Computed values

A complex of a magnesium-on-hafnium substitution and a niobium-on-hafnium substitution (Mg_Hf–Nb_Hf) in baddeleyite-type hafnium dioxide (charge -2, spin 1/2, about C1 symmetry, nucleus: Hf with 7 O at 1.99 to 2.28 Å, 3.38 Å from the atom with the most spin) was studied in HSE (remark: hardly checked against measurements for such a metal; the isotropic part lacks core polarization), where its principal ¹⁷⁷Hf hyperfine value (smallest in size) equals 26.9 MHz, its principal ¹⁷⁷Hf hyperfine value (middle in size) equals 28.0 MHz and its principal ¹⁷⁷Hf hyperfine value (largest in size) equals 29.4 MHz. A complex of a nitrogen-on-oxygen substitution and a phosphorus-on-silicon substitution (N_O–P_Si) in zircon-type hafnium orthosilicate (charge +1, spin 1/2, about Cs symmetry, nucleus: Hf with 7 O at 2.07 to 2.29 Å and 1 N at 2.24 Å, 2.24 Å from the atom with the most spin) was studied in HSE (remark: the isotropic part lacks core polarization), where its principal ¹⁷⁷Hf hyperfine value (smallest in size) equals -17.1 MHz, its principal ¹⁷⁷Hf hyperfine value (middle in size) equals -17.8 MHz and its principal ¹⁷⁷Hf hyperfine value (largest in size) equals -20.8 MHz.